1. non-crystalline In-Zn oxide of metal composition In:Zn = 1:5, O atom (neighbours Zn at 1.88 Å (which has 4 O), Zn at 1.94 Å (5 O), Zn at 1.98 Å (4 O), Zn at 2.01 Å (4 O)), pristine structure from quench run 4, 1 eV line broadening, absolute energy scale set by the measured peak of ZnO: r2SCAN with half a core hole (remark: such values missed their lab check; a learned potential made the glass) rising-edge energy at 0.25 Mb in the O K-edge absorption spectrum 531.87 eV, intensity-weighted mean energy of the O K-edge absorption (528–548 eV) 539.18 eV, X-ray absorption peak energy Ep (O K edge, 1st of 4 peaks) 533.6 eV, O K-edge absorption peak energy (2nd of 4 peaks) 538.3 eV, E_peak (O K-edge absorption, peak 3 of 4) 540.1 eV, O K-edge NEXAFS peak position (4th of 4) 544.9 eV
2. β-Si3N4(0001) with 6.0 OH and 6.0 NH per nm², F atom (bonded to W; accepting 2 H bonds from O) of intact adsorbed WF6, coverage 0.67 per nm²: HSE06 ΔSCF on r2SCAN+rVV10 geometries (remark: not checked against measurements; the surface is metastable, as it has a lower form; a bond of the surface opens) F 1s binding energy shift relative to F bonded to W in gas-phase WF6 -3.17 eV
3. gaseous Hf(NH2)(NMe2)3, name: amidotris(dimethylamido)hafnium: binary-encounter-Bethe (BEB) theory on G0W0 levels//ωB97X-D3(BJ) (remark: not checked against measurements) electron-impact ionisation rate coefficient for Maxwellian electrons at kT = 2 eV 1.6e-15 m³/s, electron-impact ionisation rate coefficient for Maxwellian electrons at kT = 3 eV 9.9e-15 m³/s, electron-impact ionisation rate coefficient for Maxwellian electrons at kT = 5 eV 5.4e-14 m³/s, electron-impact ionisation rate coefficient for Maxwellian electrons at kT = 10 eV 2.6e-13 m³/s
4. HfO2 (space group Pca21), Mg on Hf's site next to a vacancy of O, charge +1, spin 1/2, on the O site with 3 Hf at a mean 2.10 Å, about C1 symmetry, nucleus: Mg with 6 O at 2.05 to 2.27 Å, part of the defect, 2.24 Å from the atom with the most spin: DD-PBE0 on HSE06 geometries (remark: this charge is never the stable one; the electron may be partly the host's own) magnesium-25 quadrupole coupling constant eQV_zz/h -9.24 MHz, Voronoi atomic spin population ρ -0.003 electrons
5. hydroxylated β-Ga2O3(010), with 5.8 terminal OH and 5.8 bridging OH per nm², reaction O-H* + Sn(NMe2)4 → O-Sn(NMe2)3* + HNMe2 (first ligand exchange), computational cell spanning 1.37 nm^2: HSE06-D3(BJ)//r2SCAN+rVV10 (remark: not checked against measurements) adsorption energy prior to reaction (negative values indicate binding) -1.45 eV, reaction energy from separated reactants to separated products -1.24 eV, reaction energy ΔE at the best site sampled, with reactants and products at infinite separation -2.12 eV, energy of the adsorbed products relative to the separated reactants, prior to desorption -1.65 eV, energy of desorption of the volatile reaction product 0.40 eV
6. NH2/H-terminated Si(100)-(2×1) (one of each per dimer, all NH2 on the same side of the dimer row), C atom (in C5H2F6O2; bonded to 3 F and C; one of 2 alike) of reacted hexafluoroacetylacetone (enol) (inserted into a surface Si-Si bond), at a coverage of 0.85/nm²: HSE06 ΔSCF on r2SCAN+rVV10 geometries (remark: not checked against measurements; other products may be lower; less sure, as electrons probably drifted into a level that the hole pulls down) carbon 1s core-level shift relative to C bonded to 3 F and C in hexafluoroacetylacetone vapour, averaged over 2 such atoms -2.12 eV
7. InP, P–P complex (P_In–P_In), charge 0, C1 symmetry, local vibrational mode: the 4th highest of 15 found about its light atoms: r2SCAN (remark: further local modes may be missing) kinetic-energy share of the mode on the defect's P lying farther from its nearest P neighbour 0.45, E_kin(atom)/E_kin(mode) for one P at 2.28 Å from the defect P 0.26, E_kin(atom)/E_kin(mode) for one P at 2.29 Å from the defect P 0.19, E_kin(atom)/E_kin(mode) for one P at 2.27 Å from the defect P 0.05, angle between the vibrational displacement and a ⟨110⟩ direction for the defect's P with the longer distance to its nearest P 6 deg
8. gaseous InF3(CO), name: carbonyltrifluoroindium: binary-encounter-Bethe (BEB) theory on G0W0 levels//ωB97X-D3(BJ) (remark: not checked against measurements) total electron-impact ionization cross section Q_ion(200 eV) 9.35 Å², total electron-impact ionization cross section Q_ion(500 eV) 6.24 Å², total electron-impact ionization cross section Q_ion(1000 eV) 3.99 Å²
9. N replacing O near the interface between an Al2O3 overlayer and Al0.25Ga0.75N(0001), 2.8 Å inside the a-Al2O3 layer, measured from interface 1 with the Ga-face (0001) of Al0.25Ga0.75N, site bonded to 4 Al atoms: r2SCAN (remark: one site in one model; includes a wider rearrangement of the stack; its depth differs with its charge; the same calculation in HSE06 missed its lab check) U_eff (q = +2) 0.31 eV, U_eff (q = +1) 1.21 eV, U_eff (q = 0) -1.08 eV
10. rutile TiO2 (space group P42/mnm), Ru on Ti's site, charge 0, spin 1, about D2h symmetry, nucleus: Ti with 6 O at 1.91 to 1.99 Å, 3.59 Å from the atom with the most spin, mean of 4 alike: DD-PBE0 on HSE06 geometries (remark: not checked against measurements) ⁴⁷Ti QCC -17.7 MHz
11. single Mo adatom on the Al_0.75W_0.25 top layer of Al(111): PBEsol (remark: the same calculation in r2SCAN+rVV10 missed its lab check on metal adatoms; the adatom is partly embedded, or the surface buckles under it; the added element's arrangement is assumed) adsorption energy relative to the free atom (negative = bound) -5.205 eV
12. non-crystalline InGaZnO4, O atom (bonded to 1 In, 1 Ga and 1 Zn; 2.58 Å from the defect) at an O vacancy holding one H (charge -1; as H on metal; the missing O was bonded to 3 In and 1 Zn; nearest metals In at 2.1 Å, In at 2.1 Å, In at 2.4 Å, Zn at 2.4 Å and Zn at 3.0 Å): HSE06 on r2SCAN geometries (remark: such values missed their lab check; a learned potential made the glass; it may ionize in a larger cell; metals trap two of the electrons, and in HSE06 such forms are almost never as stable as charge +1) ¹⁷O NMR quadrupolar coupling parameter C_Q 4.71 MHz
13. amorphous In-Ga oxide (In:Ga = 1:2), O atom (bonded to 2 In and 1 Ga at 1.89 to 2.19 Å), defect-free, quenched sample 5: LAK on r2SCAN geometries (remark: such values missed their lab check; a learned potential made the glass) ¹⁷O NMR quadrupolar coupling parameter C_Q 3.52 MHz
14. In-Ga-Zn oxide (amorphous, 1:2:1 metal atomic ratio), O atom (neighbours Ga at 1.85 Å (which has 4 O), Ga at 1.92 Å (5 O), In at 2.06 Å (4 O)), pristine structure from quench run 6, 1 eV line broadening, absolute energy scale set by the measured peak of ZnO: LAK with a full core hole on r2SCAN geometries (remark: such values missed their lab check; a learned potential made the glass) rising-edge energy at 0.25 Mb in the O K-edge absorption spectrum 532.60 eV, intensity-weighted mean energy of the O K-edge absorption (528–548 eV) 538.77 eV, X-ray absorption peak energy Ep (O K edge, 1st of 3 peaks) 534.6 eV, O K-edge absorption peak energy (2nd of 3 peaks) 536.7 eV, E_peak (O K-edge absorption, peak 3 of 3) 540.7 eV
15. reaction Co(acac)3(g) + Si2H6(g) → CoSi2(s) + 3 CH3CCH(g) + 6 CO(g) + 15/2 H2(g), acac: acetylacetonate: ωB97M-V with measured sublimation enthalpies and rev-vdW-DF2's formation energy of the solid (remark: this method missed its lab check) reaction enthalpy at 298 K 9.25 eV
16. free-standing ZrO2 slab (parent phase: monoclinic P21/c, orientation: (111), cation layers: 5), HCl adsorbed on both faces, 3 per 49 Å² on each: r2SCAN+rVV10 (remark: not checked against measurements; sensitive to the arrangement of H; the k-mesh can miss a band edge) electron affinity averaged over both surfaces 4.69 eV, computed VBM–CBM gap (counting any surface states) 3.36 eV
17. ZrO2:(Zn,Mo) in the polar Pca2₁ phase, on 6.25% and 6.25% of cation sites respectively, zero external stress, random alloy modelled by one Zr28Zn2Mo2O64 SQS: HSE06 on r2SCAN+rVV10 geometries (remark: not checked against measurements) computed VBM–CBM gap (counting any defect levels) 3.23 eV
18. diamond (space group Fd-3m) doped with 0.781 at.% substitutional germanium on carbon sites (1.4×10²¹ atoms/cm³), neutral dopants in a periodic supercell, undoped r2SCAN lattice parameters, without SOC: LAK on r2SCAN geometries (remark: not checked against measurements) VBM energy of the doped crystal relative to the pristine VBM, after alignment at the host cores 0.140 eV, VBM spectral weight 90 %, Ge character of the VBM 4.5 %, change in CBM energy due to doping, with the host atom cores as reference -0.008 eV, remaining spectral weight at the bottom of the conduction band 98 %, Ge contribution to the conduction band minimum 2.2 %
19. the reaction Mo((CH3)3CN)2Cl2* → Mo((CH3)3CN)2Cl* + Cl* on Mo(110) precovered with 11.4 Si per nm², 1.75 nm² cell: harmonic transition-state theory on r2SCAN+rVV10//rev-vdW-DF2 (remark: the same calculation in rev-vdW-DF2 missed its lab check on clean surfaces' barriers; the surface itself rearranges; an adsorbed state may be short-lived; may be too fast, as any rise to the separated fragments isn't counted) log10 kf(200 °C) in s⁻¹ 9.7, log10 kf(300 °C) in s⁻¹ 10.3, log10 kf(400 °C) in s⁻¹ 10.7
20. SiO2/Si3N4 interface, added Cl atom (bonded to 2 Si at 2.12 to 2.20 Å with an angle of 102°; 1.9 Å into the amorphous SiO2 from the interface) at an N vacancy with added Cl (charge +2; 1.9 Å into the amorphous SiO2 from the interface) in a stack: PBEsol ΔSCF on HSE06 geometries (remark: atoms' shifts narrowly missed their lab check; one small model of the interface; atoms move off their sites) Cl 2p3/2 core-electron binding energy (CEBE) relative to Ev of amorphous Si3N4, after one-point calibration to experiment 201.51 eV
21. Si–C bond-breaking reaction of SiF3-CH2Si(OH)3 (a cluster modeling SiC or SiCO) with OH⁻ in water, 3 extra explicit H2O, [etchant] = 1 M, associative pathway: r2SCAN-D4/SMD//B3LYP-D4 (remark: this method missed its lab check; the change with temperature is unreliable) per-bond log10 TST rate (rate in s⁻¹) for 1 M etchant at T = 80 °C -6.1
22. AlN, B–Hf complex (B_Al–Hf_Al), global-minimum configuration found for each charge state: DD-r2SCAN (remark: not checked against measurements) V_rel (q = 0) -1.4 Å3, slope of the defect formation energy versus biaxial strain in the (001) plane (tensile positive) for charge state 0 -64 meV/%, rate of change of the formation energy with uniaxial-stress tensile strain along [100], q = 0, lowest value over orientations -53 meV/%, strain sensitivity of the defect formation energy under [100] uniaxial tensile stress, signed maximum over orientations (q = 0) -2 meV/%
23. dissociation of adsorbed SiCl3F into adsorbed SiCl2F and Cl on Ni/Si-terminated NiSi(010) (b < a < c setting): RPBE//rev-vdW-DF2 (remark: the reactant is unbound in this method, so this means little) forward activation barrier from the adsorbed reactant 0.90 eV
24. pristine C54 TiSi2(001), N atom (bonded to 2 H and C, and to Ti of the surface) of intact adsorbed MeNH2, at a coverage of 0.64/nm²: r2SCAN ΔSCF on r2SCAN+rVV10 geometries (remark: its lab check passed, but had no case like this; the thin slab distorts; the surface is metastable, as it has a lower form) N 1s core-level binding energy relative to EF (calibrated against one experimental peak) 400.66 eV
25. interstitial H in amorphous In-Ga-Mg-O with an In:Ga:Mg atomic ratio of 1:1:1, S2 (154-atom structural model): HISS (remark: a learned potential made the glass; not checked against measurements) (+1/-1) transition level below the conduction band minimum (most stable site for each charge state, hydride only for charge -1) -0.16 eV, EC − ε(+1/-1) with each charge state at its lowest-energy site 0.11 eV
26. gaseous ZrF2(OH), name: difluoro(hydroxo)zirconium: binary-encounter-Bethe (BEB) theory on G0W0 levels//ωB97X-D3(BJ) (remark: not checked against measurements) electron-impact ionisation rate coefficient for Maxwellian electrons at kT = 2 eV 4e-16 m³/s, electron-impact ionisation rate coefficient for Maxwellian electrons at kT = 3 eV 2.2e-15 m³/s, electron-impact ionisation rate coefficient for Maxwellian electrons at kT = 5 eV 1.2e-14 m³/s, electron-impact ionisation rate coefficient for Maxwellian electrons at kT = 10 eV 5.7e-14 m³/s
27. non-crystalline Ga-Zn oxide of metal composition Ga:Zn = 1:2, O atom (bonded to 4 Zn; 3.25 Å from the defect) at interstitial H (charge +1; as a hydroxyl; nearest metals Zn at 2.2 Å, Ga at 2.5 Å, Zn at 2.5 Å, Zn at 2.9 Å and Ga at 3.0 Å): r2SCAN (remark: not checked against measurements; a learned potential made the glass; without the cell's charged background, about 0.2 eV higher per unit of positive charge; with the core hole its sign may differ) initial-state ΔBE(O 1s) vs. the O mean in the defect-free film -0.10 eV, initial-state chemical shift of the O 1s XPS binding energy from the same atom's defect-free value 0.03 eV
28. RhSi (100) (space group P213), B20 structure, 18.7 Å slab, relaxed in the 1×1 cell, cut between atomic planes 1.43 Å apart, with Rh and Si outermost on both sides: r2SCAN electron work function 4.54 eV
29. 1T-HfS2 (space group P-3m1), Pd on Hf's site: r2SCAN+rVV10 nearest-neighbor Pd-S distance (charge state 0) 2.44 angstrom, Pd displacement from the ideal lattice site, charge state 0 0.01 angstrom, nearest-neighbor Pd-S distance (charge state -1) 2.43 angstrom, Pd displacement from the ideal lattice site, charge state -1 0.00 angstrom, nearest-neighbor Pd-S distance (charge state -2) 2.42 angstrom, Pd displacement from the ideal lattice site, charge state -2 0.04 angstrom
30. solution-phase (water) cleavage of Si-H in cluster SiH(CH3)2-H representing H-rich SiC or SiCO, by OH⁻, 3 extra explicit H2O, [etchant] = 1 M, associative pathway: ωB97M-V/SMD//B3LYP-D4 (remark: this method missed its lab check) reactant complex (RC) electronic energy relative to infinitely separated reactants -19.0 kJ mol⁻¹, relative electronic energy of TS1 (Si–O bond forming, separated reactants = 0) 8.8 kJ mol⁻¹, electronic energy change from the separated reactants to the first intermediate (adduct) 0.8 kJ mol⁻¹, electronic energy of the second transition state (Si–H bond breaking) with respect to the isolated reactants 19.3 kJ mol⁻¹, electronic energy ΔE of intermediate 2 (after bond scission, with a new group bound to the centre) referenced to the free reactants -14.9 kJ mol⁻¹, electronic energy of the hydrogen-transfer transition state (TS3) referenced to the infinitely separated reactants -10.5 kJ mol⁻¹
31. non-crystalline In-Zn oxide of metal composition In:Zn = 1:1, O atom (bonded to 3 In and 1 Zn; 3.85 Å from the defect) at interstitial H (charge -1; as H on metal; nearest metals Zn at 1.6 Å, In at 2.0 Å, In at 2.7 Å, Zn at 2.7 Å and Zn at 2.8 Å): r2SCAN (remark: such values missed their lab check; a learned potential made the glass; usually not the lowest form at this charge; includes a lasting rearrangement of the glass) ¹⁷O NMR quadrupolar coupling parameter C_Q -2.32 MHz, EFG asymmetry parameter η 0.24
32. bulk GaAs (F-43m) in which 1.56% of the arsenic sites are occupied by antimony (impurity density 3.4×10²⁰ cm⁻³), periodic arrangement of neutral dopant atoms, cell size and shape as in the undoped r2SCAN bulk: r2SCAN mean linear eigenstrain of the cell 0.132 %, relative change in lattice parameter per unit dopant concentration 3.83 Å3